Formula  Space group  Theory  Formation energy [eV/atom]
Fe2Pt2Cu3Ni3 intermetallic  Pm  MACE-MPA-0 (machine-learned potential)  0.01